Computed values

MoTi in Cmmm, external pressure of 16 GPa | GGA-PBE | atomic volume: 15 Å³ per atom
In2Sc5N7 in I4/mmm, +1% isotropic strain within the (110) plane | MACE-MPA-0 (machine-learned potential) | atomic volume: 12 Å³ per atom
CdZn3S3Se in P3m1, +4.5% biaxial strain in the (0001) plane | vdW-DF | atomic volume: 26 Å³ per atom
PtCoRu2Si8 in R3m | PET-OMat-S (machine-learned potential) | atomic volume: 15 Å³ per atom
Si2CGe in Cm, -2.4% isotropic strain within the (010) plane | GGA-PBEsol | atomic volume: 15 Å³ per atom
Co6Sr4SO16 in Fmm2 | PBE+U | atomic volume: 16 Å³ per atom
CdInAlO4 in Imma | GGA-PBE | atomic volume: 13 Å³ per atom
Hf2GeSiO8 in I-4 | MACE-MPA-0 (machine-learned potential) | atomic volume: 10 Å³ per atom